With r2SCAN+rVV10, we obtain for Y₂BaTe₄ (space group Pnma) (at 300 K) a median free path (heat carriers) of 22 nm, a median speed (heat carriers) of 1.7 km/s and a median lifetime (heat carriers) of 13 ps.